Q: What does optB88-vdW//rev-vdW-DF2 give for the elementary step CH₃C(CH₂)OH* + O* → CH₃C(CH)OH* + OH* on Ru(0001) (remark: the same calculation in rev-vdW-DF2 missed its lab check)?
A: The activation barrier from the separately adsorbed reactants is 1.42 eV.

Task: estimate the PBEsol (partly with r2SCAN force constants) + T-matrix and Boltzmann transport result for an Er substitutional on Si in beta-silicon nitride (q = -1, defect density 1×10²⁰ cm⁻³, without phonon-carrier scattering) (remark: the same calculation in r2SCAN missed its lab check on dopants that give free carriers; this method makes the pure crystal's conductivity far too high).
Answer: mean phonon-defect scattering rate from the mass change alone (2 THz) 6.3 ns⁻¹, mean phonon-defect scattering rate from the mass change alone (3 THz) 73 ns⁻¹, mean phonon-defect scattering rate from the mass change alone (4 THz) 330 ns⁻¹, mean phonon-defect scattering rate from the mass change alone (6 THz) 140 ns⁻¹, mean phonon-defect scattering rate from the mass change alone (8 THz) 80 ns⁻¹ and mean phonon-defect scattering rate from the mass change alone (12 THz) 65 ns⁻¹

Q: What does rev-vdW-DF2//r2SCAN+rVV10 give for the etch reaction InF3(s) + 2 HCl(g) → InFCl2(g) + 2 HF(g) of InF₃ in its bulk form (R-3c) (remark: only r2SCAN+rVV10 has a lab check's verdict)?
A: The overall reaction energy per atom removed is 1.73 eV.

Q: What does r2SCAN+rVV10 give for SiH(NMe2)3 adsorbed on amorphous Al2O3 with 7.2 F per nm² (intact molecule, surface coverage 0.90 nm^-2) (remark: one small patch, and a learned potential made the glass; the surface is metastable, as it has a lower form)?
A: The shortest bond from adsorbate N to surface Al is 2.02 Å, the largest change in Si-N bond length on adsorption is 0.123 Å, the largest change in C-N bond length on adsorption is 0.052 Å and the largest change in Si-H bond length on adsorption is -0.022 Å.

Q: What does r2SCAN+rVV10 give for polar orthorhombic (Pca21) HfO2 with Be on 6.25% of the cation sites and compensating vacancies on 3.12% of the O sites (stress-free, one quasi-random Hf30Be2O62 cell, uniform polarization reversal with oxygen crossing the cation planes, through Pbcm)?
A: The mean travel of the anions relative to the cations is 0.744 Å and the effective charge of an anion over its travel is -2.00 e.

Task: estimate the PBEsol result for the band of the N-H stretch of weakly hydrogen-bonded NH bonded to two Si (one mode per cell) at the reacting site after the step N-H* + SiMe3(NMe2) → N-SiMe3* + HNMe2 on NH₂/H-terminated Si(100)-(2×1) (one of each per dimer, all NH₂ on the same side of the dimer row) (1.2 nm² per periodic cell) (remark: the product may have lower forms).
Answer: mean length of the stretching bonds 1.038 Å

Q: What does r2SCAN give for a Ti substitutional on Ga in gallium nitride (q = +1) (remark: such values missed their lab check)?
A: The initial-state N 1s binding-energy shift from the perfect crystal (mean over 4 atoms 1.9 Å from the defect's centre) is 0.57 eV and the initial-state N 1s binding-energy shift from the perfect crystal (one atom 3.2 Å from the defect's centre) is 0.44 eV.

Q: What does r2SCAN+rVV10 give for w-Al₀.₇₅Sc₀.₂₅N:Y with Y at 8.33% of cation sites ((0001) film, -2% epitaxial strain, one Al₃₂Sc₁₂Y₄N₄₈ SQS supercell) (remark: this method missed its lab check)?
A: The optical permittivity perpendicular to c is 5.03 and the optical permittivity along c is 5.19.

Q: What does r2SCAN-D4//PBE0-D3(BJ) give for the gas-phase reaction Fe(cod)(CO)3 → Fe(cod)(CO)2 + CO (cod: 1,5-cyclooctadiene) (remark: this method missed its lab check)?
A: The bond dissociation enthalpy at 298 K is 166.2 kJ/mol.

Task: estimate the r2SCAN+rVV10 result for the reaction Ru(acac)2(CO)2 → Ru(acac)(CO)2* + acac* (Ru(acac)2(CO)2 = bis(acetylacetonato)dicarbonylruthenium) on amorphous WO₃ slab with a surface OH density of 4.1 per nm², modeling the native oxide on tungsten (in-plane cell area 1.46 nm²) (remark: this method missed its lab check on barriers; one patch of a glass that a learned potential made).
Answer: activation barrier (from the adsorbed state) 2.30 eV and transition-state energy (relative to the separated reactants) 1.03 eV

Q: What does PBEsol ΔSCF on r2SCAN+rVV10 geometries give for an O atom (in C6H20HfN3O3Zr; bonded to Zr and Hf) of the adsorbed product of the step Zr-O-H* + Hf(NMe2)4 → Zr-O-Hf(NMe2)3* + HNMe2 (earlier: ZrCl4 binds at O-H and loses Cl as HCl, then H2O replaces the grafted group's Cl with OH, releasing HCl (three times)) on α-cristobalite SiO2(101) with 4.9 single silanols per nm² (coverage 0.61 per nm²) (remark: its lab check passed, but had no case like this; the product may have lower forms)?
A: The core-level O 1s binding energy (from the vacuum level of the adsorbate-free surface, calibrated to one measured line) is 535.69 eV and the core-level O 1s binding-energy shift (relative to the substrate's own line) is -2.25 eV.

Q: What does PBEsol give for antipolar orthorhombic (Pbca) HfO2 with Nd on 6.25% of the cation sites and compensating vacancies on 1.56% of the O sites (stress-free, one quasi-random Hf30Nd2O63 cell) (remark: not checked against measurements)?
A: The shortest edge of the pseudocubic cell is 5.035 Å, the middle edge of the pseudocubic cell is 5.082 Å and the longest edge of the pseudocubic cell is 5.240 Å.

Task: estimate the a collision-limit estimate on ωB97M-V//PBE0-D3(BJ) result for the gas-phase reaction [Y(NHtBu)3]2 → 2 Y(NHtBu)3 (remark: not checked against measurements).
Answer: log10 of an upper bound on the high-pressure rate constant in s⁻¹ (200 °C) -8.9, log10 of an upper bound on the high-pressure rate constant in s⁻¹ (300 °C) -3.8 and log10 of an upper bound on the high-pressure rate constant in s⁻¹ (400 °C) -0.3

Task: estimate the r2SCAN with HSE06 band edges + a hydrogenic model with r2SCAN's band mass result for a Si substitutional on Zn in zinc oxide (under the most favourable growth conditions for the dopant, Δμ_Si = -2.73 eV and Δμ_Zn = 0 eV relative to the elemental phases) (remark: not checked against measurements).
Answer: formation energy with Fermi level at valence band top (charge +1) -1.75 eV and formation energy with Fermi level at valence band top (charge 0) 0.76 eV

Q: What does LDA give for wurtzite GaN with Sc on 16.7% of the cation sites ((0001) film at +1% biaxial strain, one quasi-random Ga40Sc8N48 cell) (remark: not checked against measurements)?
A: The longitudinal sound speed along c at open circuit is 7.38 km/s.

Task: estimate the HSE06 result for a P substitutional on Ga in gallium arsenide (charge +1, spin 1/2, about C3v symmetry, nucleus: As with 4 Ga at 2.45 to 2.46 Å, 3.99 Å from the atom with the most spin, mean of 6 alike) (remark: the isotropic part lacks core polarization; in a test radical the isotropic part was over 25% off the all-electron value).
Answer: principal ⁷⁵As hyperfine value (smallest in size) 40.5 MHz, principal ⁷⁵As hyperfine value (middle in size) 41.9 MHz and principal ⁷⁵As hyperfine value (largest in size) 51.2 MHz

Task: estimate the RPBE//rev-vdW-DF2 result for C36 TaZn₂ (remark: not checked against measurements).
Answer: harmonic enthalpy of formation at 298 K -0.062 eV/atom

Q: What does B3LYP-D4/C-PCM give for the third transition state in the aqueous cleavage of the Si-O bond of Si(OSiH3)3-OH (a cluster model of SiO2) by HF with HCl (3 further explicit waters, etchant at 1 mol/L, its parts already together, associative path; at this point: H transfer)?
A: The Si-O distance (bond to the leaving group) is 1.691 Å and the magnitude of the imaginary frequency is 418 cm-1.

Q: What does HSE06 + Boltzmann transport with a constant relaxation time give for W2As3 (C2/m) (r2SCAN structure, axes b < c < a) (remark: the same calculation in r2SCAN missed its lab check on Hall coefficients for a constant mean free path; a component's sign depends on the scattering that is assumed)?
A: The ordinary weak-field Hall coefficient at 295 K (negative if electron-like) (averaged over directions) is 1.80 ×10⁻¹⁰ m³/C.

Q: What does RPBE ΔSCF on r2SCAN+rVV10 geometries give for an O atom (bonded to C, and to Si of the surface; O-C 1.30 Å, O-surface Si 1.81 Å) of intact adsorbed W(CO)6 on clean NiSi(010) slab (Miller indices referred to the Pnma cell with b shortest) (surface coverage 0.89 nm⁻²) (remark: its lab check passed, but had no case like this; the thin slab distorts; the surface is metastable, as it has a lower form; a bond of the surface opens)?
A: The core-level O 1s binding energy (from the Fermi level, calibrated to one measured line) is 531.78 eV.

Task: estimate the r2SCAN+rVV10 result for cation-codoped polar orthorhombic HfO₂ containing La (6.25% of cation sites) and W (3.12% of cation sites) (0 GPa, one Hf₂₉La₂WO₆₄ quasirandom supercell, spatially uniform +P to −P switching, tetragonal pathway) (remark: not checked against measurements).
Answer: switching barrier 54.2 meV per formula unit, energy of the reversed state relative to the start, with the dopants left in place -10.5 meV per formula unit and spontaneous polarization (half the charge switched along c) 51.6 μC/cm²

Task: estimate the HSE06 ΔSCF result for an O atom (bonded to 2 Si at 1.63 to 1.64 Å with an angle of 136°; 2.5 Å from the defect's centre; 0.6 Å into the amorphous SiO2 from the Si/SiO2 interface at the channel's upper face) at interstitial H (charge +1; 1.3 Å into the amorphous SiO2 from the Si/SiO2 interface at the channel's upper face) in a stack of HfO2/SiO2 on Si(001) (remark: atoms' shifts narrowly missed their lab check; one small model of the interface; not converged with the cell's size).
Answer: core-level O 1s binding-energy shift (relative to the same atom without the defect) 0.29 eV

Task: estimate the scalar-relativistic r2SCAN result for a neutral O atom interacting with a neutral S atom in vacuum (lowest electronic state found, interaction energy divided by the bare nuclear Coulomb repulsion) (remark: not checked against measurements).
Answer: screening function (0.35 Å apart) 0.164, screening function (0.4 Å apart) 0.133, screening function (0.45 Å apart) 0.111, screening function (0.5 Å apart) 0.0935, screening function (0.6 Å apart) 0.0693 and screening function (0.7 Å apart) 0.0469

Task: estimate the PBEsol result for La,Si-codoped polar orthorhombic (Pca2_1) Hf₀.₅Zr₀.₅O₂ with La on 12.5% and Si on 6.25% of the cation sites and compensating vacancies on 3.12% of the O sites (mechanically free, single Hf₁₃Zr₁₃La₄Si₂O₆₂ SQS, monodomain, long axis as 1, polarization as 3, sign of P taken from the fluorite reference) (remark: not checked against measurements; functionals disagree widely).
Answer: piezoelectric constant d33 2.7 pm/V and piezoelectric constant d33,f of a clamped film (along c) 0.37 pm/V

Task: estimate the ωB97M-V//r2SCAN+rVV10 result for the reaction Ni(NMe3)* + NMe3(g) → Ni(NMe3)2* at a top Ni atom (originally bonded to 5 Cl) on (101̄4)-oriented NiCl₂ surface (1.44 nm² slab cell) (remark: not checked against measurements).
Answer: reaction energy of the ligand's uptake 0.02 eV

Task: estimate the PBE0-D3(BJ)//ωB97X-D3(BJ) result for gaseous PtO2 (name: platinum dioxide) (remark: not checked against measurements; the double hybrid and the other functionals disagree).
Answer: vertical ionization energy 11.34 eV and anion vertical detachment energy 3.13 eV

Task: estimate the r2SCAN on r2SCAN+rVV10 geometries result for a free-standing (001) film of 6 cation layers cut from polar orthorhombic (Pca21) HfO2 (polar axis c, in-plane lattice relaxed, with areas as cut, bare, faces named by its polarization as cut) (remark: not checked against measurements; the film left that phase as it relaxed, and what it became depends on the search).
Answer: excess energy per surface area (mean of both faces, relative to the crystal) 1.354 J/m², energy relative to the bulk monoclinic (P21/c) phase 430.8 meV per cation and vacuum level at the polarization's positive face minus that at its negative face 0.00 eV

Q: What does HSE06 on r2SCAN geometries give for an O atom (neighbours Zn at 1.95 Å (which has 3 O), Zn at 1.95 Å (4 O), In at 2.08 Å (5 O); 3.38 Å from the defect) at an O vacancy (charge 0; the missing O was bonded to 1 In, 1 Ga and 2 Zn; nearest metals In at 1.9 Å, Zn at 2.0 Å, Zn at 2.2 Å, Ga at 2.3 Å and Zn at 3.6 Å) in low-density amorphous InGaZnO₄ (5.53 g/cm³) (remark: such values missed their lab check; a learned potential made the glass)?
A: The quadrupole coupling C_Q of ¹⁷O is 4.48 MHz and the field-gradient asymmetry η is 0.58.

Task: estimate the HSE06 (relaxed in HSE06) result for H interstitial in amorphous In-Ga-Zn-O (In:Ga:Zn = 1:3:6) (remark: a learned potential made the glass; not checked against measurements; in r2SCAN it would probably ionise first at some sites).
Answer: standard deviation over sites of the lowest single-hop barrier (charge -1, H moves among the metals) 0.39 eV

Task: estimate the binary-encounter-Bethe (BEB) theory on Hartree-Fock orbitals with an ωB97M-V threshold result for gaseous AsF4 (name: arsenic tetrafluoride) (remark: not checked against measurements).
Answer: total electron-impact ionization cross section at 100 eV 6.17 Å², total electron-impact ionization cross section at 200 eV 5.80 Å², total electron-impact ionization cross section at 500 eV 3.90 Å² and total electron-impact ionization cross section at 1000 eV 2.50 Å²

Task: estimate the optB88-vdW//rev-vdW-DF2 result for SiH₄* → SiH₃* + H* on acac-precovered Rh(111) (1.3 acac/nm²) (1.57 nm² cell, acac: acetylacetonate) (remark: not checked against measurements; it may split as it lands; a bond is so stretched that an adsorbate may be little more than its pieces; an adsorbed state may be short-lived).
Answer: reaction energy (each species adsorbed separately) -2.19 eV

Q: What does LAK on r2SCAN geometries give for an O atom (bonded to 1 Ga and 2 Zn; 2.69 Å from the defect) at an O vacancy holding one H (charge +1; as H on metal; the missing O was bonded to 2 In and 1 Zn; nearest metals In at 2.0 Å, Zn at 2.1 Å, In at 2.1 Å, Ga at 3.5 Å and In at 3.5 Å) in amorphous In-Ga-Zn-O (In:Ga:Zn = 4:2:3) (remark: such values missed their lab check; a learned potential made the glass; the sign means little, as η is near 1)?
A: The quadrupole coupling C_Q of ¹⁷O is -3.10 MHz.